First-principles data

ZrNbO4F (100) surface (Cc) by r²SCAN (remark: may be polar) → surface energy σ 1.5 J/m2
Ba2NbS4 (I4/mmm) by r²SCAN → average volume per atom 26 A^3/atom